| formula | symmetry | case | method | result | experiment |
|---|---|---|---|---|---|
| Mg2ZnS3 | Cmc21 | - | r²SCAN | atomic volume 21.6 Å^3/atom | - |
| C2ON2 | Pbcn | - | r²SCAN | theoretical bandgap energy 5.51 eV | - |
| WO3 | P6 | temperature: 300 | r2SCAN+U | lattice thermal conductivity along the most conductive direction at 300 K (BTE, r2SCAN+U) 9.41 W/m-K; average κL at 300 K without isotope scattering (r2SCAN+U, phonon BTE) 5.09 W/m-K; relative weight of four-phonon processes in the scattering of heat-conducting phonons at 300 K (r2SCAN+U Boltzmann transport) 6.6 %; phonon mean free path at 50% cumulative lattice thermal conductivity at 300 K (BTE, r2SCAN+U) 21.7 nm; κph,a (300 K, r2SCAN+U BTE) 2.79 W/m-K; lattice thermal conductivity along the b axis at 300 K (BTE, r2SCAN+U) 2.79 W/m-K | - |
| (110)-oriented ordered CdSe0.5S0.5 surface | I-42d | - | r²SCAN | IP 6.11 eV | - |
| CdIr2O4 | Fd-3m | temperature: 300 | r²SCAN | lattice thermal conductivity along the c axis at 300 K (BTE, r2SCAN) 26.22 W/m-K; relative increase in r²SCAN κ_lat at T = 300 K on removing phonon-isotope scattering 2.3 % | - |
| AlTiNbO6 | P42nm | - | HSE06 | atomic volume 10.2 Å^3/atom | - |
| TcGa2Sn | P42/mnm | - | r2SCAN+rVV10 | net magnetization 0.00 μB per atom | - |
| LaAg3Zn2 | P6/mmm | - | r²SCAN | G 33 GPa; E 87 GPa | - |
| fluorite-type PtAl2 | Fm-3m | - | r²SCAN | electron-phonon resistivity at 300 K 6.9 μΩ·cm | - |
| Hf3Ta4Mo4Re | R3m | - | r²SCAN | G 80 GPa; E 212 GPa | - |
| HfZrNbTe2 | I4mm | - | r2SCAN+rVV10 | G 38 GPa; E 92 GPa | - |
| δ-Ga2O3 | - | temperature: 300 | Boltzmann equation in PET-MAD, on a structure that the potential relaxed and DFT didn't | ratio of coherences' conductivity κC to total lattice thermal conductivity at 300 K (Boltzmann equation, machine-learned force field) 17.00 %; Γ_4ph/Γ_total of heat-carrying modes (300 K, BTE, ML potential) 3.0 %; phonon mean free path at which the normalized cumulative κL reaches 0.5 (BTE with an MLFF, T = 300 K) 72.4 nm; κ_lat (a axis, 300 K, MLIP-BTE) 9.46 W/m-K; MLIP-based phonon thermal conductivity in the b direction at 300 K from Boltzmann transport theory 9.46 W/m-K; lattice thermal conductivity κL in the c direction at 300 K from the phonon BTE with a machine learning interatomic potential 9.46 W/m-K | Ga2O3 (β, C2/m): thermal conductivity = 21 W/(m K) |